First-principles data

Task: estimate the r²SCAN+rVV10 result for the (101) surface plane of Y<sub>3</sub>CuGe<sub>2</sub> in #62.
Answer: work function 3.00 eV

Q: What does DFT-r2SCAN give for the (031) surface plane of GdZn<sub>2</sub> in #74?
A: The work function is 3.43 eV.

Q: What does DFT-r2SCAN give for the (110) surface plane of Ta<sub>2</sub>NbIr in #225?
A: The work function is 4.60 eV.

Task: estimate the DFT-r2SCAN result for the (110) surface plane of Lu<sub>3</sub>Pd in #62.
Answer: work function 3.52 eV

Q: What does DFT-r2SCAN give for the (100) surface plane of Pd<sub>3</sub>Te<sub>2</sub> in #63?
A: The work function is 4.71 eV.

Task: estimate the DFT-r2SCAN result for the (331) surface plane of cubic Laves phase ScFe<sub>2</sub>.
Answer: work function 3.47 eV

Task: estimate the DFT-r2SCAN result for the (010) surface plane of Sc<sub>5</sub>SbTe<sub>5</sub> in #12.
Answer: work function 3.76 eV

Q: What does DFT-r2SCAN give for the (111) surface plane of NbMo in #65?
A: The work function is 4.48 eV.

Task: estimate the DFT-r2SCAN result for the (112) surface plane of Pt<sub>5</sub>GaP in #123.
Answer: work function 5.32 eV

Task: estimate the DFT-r2SCAN result for the (103) surface plane of C11b moly disilicide.
Answer: work function 4.59 eV
Experiment gives MoSi2 (I4/mmm) a work function of 4.73 eV.

Q: What does DFT-r2SCAN give for the (100) surface plane of lanthanum dodecaboride in #225?
A: The work function is 4.58 eV.

Q: What does DFT-r2SCAN give for the (211) surface plane of Hf<sub>2</sub>Be<sub>2</sub>Ga in #127?
A: The work function is 4.20 eV.

Q: What does DFT-r2SCAN give for the (010) surface plane of Mg<sub>3</sub>Pd<sub>3</sub>Au<sub>2</sub> in #55?
A: The work function is 4.40 eV.

Task: estimate the DFT-r2SCAN result for the (110) surface plane of anti-rutile dititanium nitride.
Answer: work function 3.60 eV

Task: estimate the DFT-r2SCAN result for the (100) surface of V5Si in Cmmm.
Answer: work function 4.75 eV

Task: estimate the DFT-r2SCAN result for the (0001) surface of MoAl2 in P6222.
Answer: work function 4.33 eV

Q: What does DFT-r2SCAN give for the (100) surface plane of Ti<sub>2</sub>ReIn in #225?
A: The work function is 3.38 eV.

Q: What does DFT-r2SCAN give for the (01-18) surface plane of V<sub>4</sub>C<sub>3</sub>H in #166?
A: The work function is 4.10 eV.

Task: estimate the DFT-r2SCAN result for the (111) surface plane of lanthanum hexaboride in #221.
Answer: work function 3.81 eV
In the lab, it shows a work function of 2.9 eV (single crystal, (111) face, thermionic and retarding methods).

Task: estimate the DFT-r2SCAN result for the (112) surface plane of HfNbGe in #139.
Answer: work function 4.30 eV

Task: estimate the DFT-r2SCAN result for the (111) surface plane of TiWB in #63.
Answer: work function 4.66 eV

Q: What does DFT-r2SCAN give for the (001) surface of Ti5ON4 in Immm?
A: The work function is 2.23 eV.

Q: What does DFT-r2SCAN give for the (112) surface of W5Ge3 in I4/mcm?
A: The work function is 4.28 eV.

Q: What does DFT-r2SCAN give for the (21-30) surface plane of Ho<sub>5</sub>Tl<sub>4</sub> in #193?
A: The work function is 3.56 eV.